First-principles data

Cd3Bi2S2Cl8 (space group C2/m) was studied in DFT (LDA), where its formation enthalpy equals -1.2 eV/atom. Ga6PAs2Sb3 (space group Pm) was studied in DFT-PBEsol, where its bulk modulus equals 60 GPa.